CoCu [#166] by MACE-MPA-0 (machine-learned potential) => bulk elastic modulus 175 GPa
BiSbS3 [R3m] by PBE+D3(BJ) => bulk elastic modulus 38 GPa
NbSnS4 [#164] by PBE+D3(BJ) => bulk elastic modulus 43 GPa
ScYBiAlO6 [#146] by PBE => bulk elastic modulus 146 GPa